1. InGaZnO4 in a low-density amorphous state at 4.75 g/cm³, 13 O atoms (those within 4 Å of the defect) at an O vacancy holding one H (charge -1; as H on metal; the missing O was bonded to 1 In, 1 Ga and 1 Zn; nearest metals Zn at 1.6 Å, Ga at 2.0 Å, In at 2.5 Å, Ga at 3.2 Å and Zn at 3.7 Å): r2SCAN (remark: not checked against measurements; a learned potential made the glass; metals trap two of the electrons, and in HSE06 such forms are almost never as stable as charge +1; without the cell's charged background, about 0.2 eV higher per unit of positive charge) mean initial-state O 1s binding-energy shift (relative to the same atoms without the defect) -0.39 eV